First-principles data

At the vdW-DF3-opt1 level, antiperovskite Ti₃InN ((001)-plane biaxial strain: -1%) shows a mean atomic volume of 14.4 Å³ per atom.